According to AM05, Tl substituting for Al in Ag$_7$Al (Fm$\bar{3}$m, no. 225) (1 out of 4) (remark: doubtful) has an average DOS within approximately ±0.4 eV of the Fermi level of 0.249 states/eV per atom.
According to PBEsol+DMFT, FeCo3Ni3 (I4mm) has a long-time d-shell moment in the paramagnet (maximum over sites) of 2.099 μ_B and a largest instantaneous d-electron local moment of 2.546 μ_B.
According to SevenNet-l3i5 (machine-learned potential), the (001) surface plane of Cs$_2$HgF$_4$ (I4/mmm, no. 139) (film thickness 21.4 Å) has a surface energy σ of 0.12 J/m^2.
At the GGA-PBEsol level, Cl substituting for Pt in pyrite PtN$_2$ (1 out of 8) shows a substitution energy of 5.57 eV.
According to GGA-PBEsol, Al substituting for Ga in Y$_5$Ru$_2$Ga (Fmmm, no. 69) (1 out of 4) has a substitution energy of 0.57 eV.
According to HSE, the neutral H interstitial in Cs$_2$PbCl$_2$At$_2$ (I4/mmm, no. 139) (supercell of 35 atoms) (remark: doubtful: differences from other cells or methods may come from unequal k-meshes, smearings or other settings) has a maximum local spin moment of 0.348 μ_B.
According to TM, Ga substituting for Co in CoB2O4 (C2/c) (25% Ga) (remark: not the ground state) has a total spin magnetic moment of the cell of 8 μ_B and a maximum local spin moment of 2.438 μ_B.
At the HSE level, HfSi$_2$C$_3$ (P3m1, no. 156) shows a formation enthalpy of -0.16 eV/atom.